We ran PBE on tetragonal In$_3$O$_4$Cl (P4/mmm) (remark: doubtful: it includes the strain energy of another functional's geometry) and found that its E$_f$ is -1.16 eV per atom. When tetragonal Sr$_2$ZrTiO$_6$ (P4/mmm) (under 15 GPa) is calculated with PBE, the wavenumber of the lowest-lying optical phonon at the Brillouin zone centre (negative if imaginary) is -200.9 cm-1.